{"formula": "a-Zr0.53Ta0.47Ox", "xc": "r2SCAN meta-GGA", "remark": "a learned potential made the glass", "static dielectric constant": 22.235}
{"formula": "a-S0.48Si0.24Ge0.22Te0.06", "xc": "r2SCAN meta-GGA", "remark": "a learned potential made the glass", "static dielectric constant": 8.530}
{"formula": "amorphous B65Al35 oxide", "xc": "r2SCAN meta-GGA", "remark": "a learned potential made the glass", "static dielectric constant": 4.610}
{"formula": "amorphous In79Si21 oxide", "xc": "r2SCAN meta-GGA", "remark": "a learned potential made the glass", "static dielectric constant": 13.847}